Calculated properties

Calculations on an O atom (neighbours Ga at 1.84 Å (which has 4 O), In at 2.17 Å (6 O), In at 2.19 Å (6 O)) in amorphous In-Ga-Zn-O (In:Ga:Zn = 3:1:1) (defect-free, quenched sample 8, 1 eV broadening, energy scale calibrated to ZnO's measured peak) with r²SCAN with a full core hole (remark: such values missed their lab check; a learned potential made the glass) yield an onset of the O K-edge absorption (where the cross-section reaches 0.25 Mb) of 532.17 eV, a centroid of the O K-edge absorption (over 528 to 548 eV) of 537.98 eV, a peak energy of the O K-edge absorption (1st of 2 peaks) of 534.1 eV and a peak energy of the O K-edge absorption (2nd of 2 peaks) of 536.8 eV.